formula & space group & system & theory & remark & result \\
\hline
orthorhombic Cs$_3$NaTe$_4$ & Immm, orthorhombic & - & SCAN+rVV10 & - & m$_h$* (harmonic average over directions) 1.027 m_0 \\
ZrTiSnS6 & R-3 & R-3 order with 100% unlike pairs & DFT-LDA & - & m$_h$* (harmonic average over directions) 0.753 m_0 \\
tetragonal antimonyl bromide & P4/nmm, tetragonal & (001) biaxial strain, ε$_∥$ = +4.5%, ε$_⊥$ = 0 & vdW-DF-cx & doubtful: it relaxed to a cell whose proportions differ from the given one's by over 8% & m$_h$* (harmonic average over directions) 0.985 m_0; total energy per atom referenced to zero strain 41.84 meV per atom; direction-averaged in-plane stress σ$_{ip}$ (positive for tension) 6.668 GPa \\
Au1 Na3 Te2 & I4$_1$32 & on the lattice of Ag3AuTe2 & r2SCAN meta-GGA & doubtful & m$_h$* (harmonic average over directions) 1.143 m_0 \\
In4GaP4As & I-4m2 & - & mBEEF & - & m$_h$* (harmonic average over directions) 0.163 m_0 \\
CsRbAg6Te4 & C2/m & - & DFT-LDA & - & m$_h$* (harmonic average over directions) 0.572 m_0 \\
monoclinic ScWN$_3$ & C2/m, monoclinic & - & DFT (PBEsol) & doubtful: the gap is so narrow that the bands may be inverted & m$_h$* (harmonic average over directions) 1.452 m_0 \\
rhombohedral BaIn$_2$O$_4$ & R-3m, rhombohedral & - & SCAN+rVV10 & doubtful & m$_h$* (harmonic average over directions) 2.643 m_0 \\
tetragonal Sr$_4$PBiO & I4mm, tetragonal & - & vdW-DF-cx & doubtful & m$_h$* (harmonic average over directions) 0.284 m_0 \\
tetragonal Ag$_3$InAl$_2$Se$_6$ & I-4, tetragonal & - & r2SCAN meta-GGA & - & m$_h$* (harmonic average over directions) 0.429 m_0 \\
C12H4N2Se2 & P-1 & - & r²SCAN+D3(BJ) & doubtful & m$_h$* (harmonic average over directions) 2.995 m_0 \\
SiO2 & P6322 & - & TM & doubtful & m$_h$* (harmonic average over directions) 1.650 m_0 \\